DFT results

## Sn₅Bi₂S₈ (space group P3̄m1, trigonal)
r²SCAN+rVV10 results
layer exfoliation energy: 18.0 meV/Å²
E_exfol/atom: 17 meV atom⁻¹
single-layer ionization energy (IE): 5.29 eV

## SrSn2P2 (space group P-3m1)
r²SCAN+rVV10 results
layer exfoliation energy: 23.1 meV/Å²
E_exfol/atom: 65 meV atom⁻¹
exfoliation energy from a more stable stacking: 32.0 meV/Å²